Calculated properties

## triclinic Ba2Cu7As6O24 in P-1, No. 2
Boltzmann equation in the hybrid HSE06 results
remark: without scattering by spins
ratio of the best direction's lattice thermal conductivity to the worst's at 300 K by the Boltzmann equation in HSE06: 1.57
lattice thermal conductivity in its worst direction at 300 K by the Boltzmann equation in HSE06: 1.35 W/(m K)
mean lattice thermal conductivity in HSE06 at 300 K: 1.76 W/(m K)

## cubic Ni6Sc12Si(321) in Im-3, No. 204
r2SCAN meta-GGA results
surface energy: 1.43 J/m2

## tetragonal GaZr2(110) in I4/mcm, No. 140
r2SCAN meta-GGA results
surface energy: 2.00 J/m2

## tetragonal AgSrTeF in P4/nmm, No. 129
r²SCAN+rVV10 results
lattice thermal conductivity along a at 300 K by the Boltzmann equation in r2SCAN: 1.06 W/(m K)
lattice thermal conductivity along b at 300 K by the Boltzmann equation in r2SCAN: 1.06 W/(m K)
lattice thermal conductivity along c at 300 K by the Boltzmann equation in r2SCAN: 0.73 W/(m K)
free path beyond which half of the heat is carried at 300 K by the Boltzmann equation in r2SCAN: 4.6 nm
mean lattice thermal conductivity with one isotope of each element at 300 K by the Boltzmann equation in r2SCAN: 0.95 W/(m K)
share of the heat-carrying phonons' scattering that is by four-phonon collisions at 300 K by the Boltzmann equation in r2SCAN: 23.8 %